DFT results

[r2SCAN+rVV10] phenanthrene (C14H10): stiffness coefficient c11 = 13.1 GPa, stiffness coefficient c12 = 11.5 GPa, stiffness coefficient c13 = 6.3 GPa, stiffness coefficient c22 = 13.7 GPa, stiffness coefficient c23 = 5.6 GPa, stiffness coefficient c33 = 24.4 GPa
[r2SCAN+rVV10] C24H26Co (space group No. 2): spontaneous magnetization = 0.025 T
[DFT-r2SCAN] BaYbZn2Sn2 (space group No. 164): average interband ε₂ between 800 and 2500 nm = 17
[DFT-r2SCAN] Ni2Ir (space group No. 164): average volume of nickel atoms by Bader partitioning = 10.8 Å3, average volume of iridium atoms by Bader partitioning = 14.9 Å3
[r2SCAN+rVV10] MgIn3Bi2 (space group I41/amd): PDOS(E_F) of indium 5s orbitals per eV per atom of In = 0.16, PDOS(E_F) of indium 5p orbitals per eV per atom of In = 0.35, PDOS(E_F) of bismuth 6s orbitals per eV per atom of Bi = 0.049, PDOS(E_F) of bismuth 6p orbitals per eV per atom of Bi = 0.30
[r2SCAN+U] Ca2NbWO6 (space group No. 14): cell volume per atom = 12.2 Å³ per atom
[DFT-r2SCAN] Gd5As2O10I (space group No. 12): size of the I NMR quadrupolar coupling C_Q = 255 MHz, highest zero-field quadrupole resonance frequency of the I nuclei = 76.3 MHz
[r2SCAN+rVV10] AuTa2Se6 (space group No. 12): Au 5d orbital occupancy per atom = 9.3, centroid of the occupied Au 5d PDOS (E_F = 0) = -5.43 eV, Ta 5d orbital occupancy per atom = 3.8, Se 4p orbital occupancy per atom = 4.3, centroid of the occupied Se 4p PDOS (E_F = 0) = -3.62 eV
[r2SCAN+rVV10] BaLuAgTeS2 (space group P21/m): formation energy per atom = -1.78 eV/atom
[DFT-r2SCAN] HoCuSb2 (space group No. 129): N(E_F) = 0.30 per eV per atom
[DFT-r2SCAN] Be2SnGeAs4 (space group I-4): main component V_zz of the EFG tensor at Sn = 0.073 ×10²¹ V/m², η of the EFG at Sn = 0.00, main component V_zz of the EFG tensor at Ge = 0.86 ×10²¹ V/m², η of the EFG at Ge = 0.00, size of the Ge NMR quadrupolar coupling C_Q = 4.08 MHz, highest zero-field quadrupole resonance frequency of the Ge nuclei = 0.680 MHz
[DFT-r2SCAN] ordered ScPtGe0.5Si1.5 (space group No. 8): ρλ along the worst axis = 29.9 ×10⁻¹⁶ Ω m²
[DFT-r2SCAN] Mn2Pd5Au5 (space group No. 12): PDOS(E_F) of manganese 3d orbitals per eV per atom of Mn = 0.13, PDOS(E_F) of palladium 4d orbitals per eV per atom of Pd = 0.25, PDOS(E_F) of gold 5d orbitals per eV per atom of Au = 0.072
[DFT-r2SCAN] FeRu2Rh9 (space group No. 123): distance between the nearest ruthenium and rhodium atoms = 2.65 Å, nearest-neighbour Rh–Rh distance = 2.67 Å, distance between the nearest iron and rhodium atoms = 2.68 Å
[DFT-r2SCAN] Hf4TlInC2 (space group P-6m2): N(E_F) = 0.23 per eV per atom
[DFT-r2SCAN] VCu3Zn2 (space group No. 123): formation energy per atom = -0.04 eV/atom
[DFT-r2SCAN] ScMgIn (space group No. 194): ω_p = 3.59 eV, rms electron group velocity at E_F = 3.98 ×10⁵ m/s, ρ_0 × λ = 16.9 ×10⁻¹⁶ Ω m², lowest plasma frequency ω_p = 3.46 eV, Drude plasma energy (maximum over directions) = 3.85 eV, product of bulk resistivity and mean free path (ρ_0λ) along the optimal axis = 14.5 ×10⁻¹⁶ Ω m²
[r2SCAN+rVV10] Y4InSe3 (space group No. 65): average interband ε₂ between 800 and 2500 nm = 18
[r2SCAN+rVV10] C6H18CoHgN4S5Sb2 (space group No. 2): main component V_zz of the EFG tensor at Co = -5.33 ×10²¹ V/m², η of the EFG at Co = 0.29, size of the Co NMR quadrupolar coupling C_Q = 54.2 MHz, highest zero-field quadrupole resonance frequency of the Co nuclei = 11.5 MHz
[r2SCAN+rVV10] ordered BiOBr0.5Cl0.5 (space group No. 99): cell volume per atom = 19.7 Å³ per atom
[DFT-r2SCAN] ZrRh (space group Cmcm): volume-normalised absorption cross-section of a small spherical particle in water over 400–700 nm = 13 μm²/μm³, volume-normalised absorption cross-section of a small spherical particle in water over 700–1350 nm = 4.6 μm²/μm³
[r2SCAN+rVV10] neodymium tritelluride (NdTe3) (space group No. 63): Nd 5d orbital occupancy per atom = 2.1, Te 5s orbital occupancy per atom = 1.8, centroid of the occupied Te 5s PDOS (E_F = 0) = -11.02 eV, Te 5p orbital occupancy per atom = 4.2, centroid of the occupied Te 5p PDOS (E_F = 0) = -2.62 eV
[r2SCAN+rVV10] C8H23Cl2N3V (space group Cc): N 2p orbital occupancy per atom = 3.5, normalized first moment of the occupied N 2p projected density of states about the VBM = -5.14 eV, H 1s orbital occupancy per atom = 0.6, normalized first moment of the occupied H 1s projected density of states about the VBM = -5.84 eV, V 3d orbital occupancy per atom = 3.4, normalized first moment of the occupied V 3d projected density of states about the VBM = -2.41 eV
[r2SCAN+U] Ni5(PO4)4 (space group No. 2): CBM effective mass = 24.00 m_e